SrTa2Sb2O11 (space group Cm, no. 8); mTASK (remark: doubtful); hole conductivity effective mass (directional harmonic mean) 8.373 m_0
TiRuNi3Co3 (space group Amm2), on the lattice of TiRuNi3Al3; OFR2; magnetization M 0.84 μB/atom
Mn4FeRu3Ni4Ga4 (space group P-43m, no. 215), ε_[111] = +1.5%, uniaxial; GGA-PBEsol; magnetization M 1.00 μB/atom
intermetallic ScMnPd4 (space group F-43m, no. 216); rMS-RPBEl; magnetization M 0.81 μB/atom